At the RPBE level, NiCd2In in P63/mmc (face: (1 0 2)) (remark: on (10−12)) shows a potential of zero charge (RPBE) of -0.89 V and a C$_{dl}$ (RPBE) of 17.8 μF/cm². At the RPBE level, AuNiSb$_{2}$ in P-3m1 (remark: on (10−10)) shows a potential of zero charge (RPBE) of -0.28 V and a C$_{dl}$ (RPBE) of 15.4 μF/cm².